When a manganese-on-silicon substitution (Mn(Si)) in 3C-SiC (charge +1, 2 unpaired electrons, no free-carrier scattering, 1e20 defects/cm³) is calculated with PBEsol (partly with r2SCAN force constants) + T-matrix and Boltzmann transport (remark: the same calculation in r2SCAN missed its lab check on dopants that give free carriers; the defect's scattering is probably a little low; leaves out scattering by the defect's spin or reorientation; from a small supercell, whose images affect the defect strongly), the mean defect-induced phonon scattering rate at 2 THz is 0.16 ns⁻¹, the mean defect-induced phonon scattering rate at 3 THz is 0.95 ns⁻¹, the mean defect-induced phonon scattering rate at 4 THz is 4.1 ns⁻¹, the mean defect-induced phonon scattering rate at 6 THz is 110 ns⁻¹, the mean defect-induced phonon scattering rate at 8 THz is 110 ns⁻¹ and the mean defect-induced phonon scattering rate at 12 THz is 75 ns⁻¹.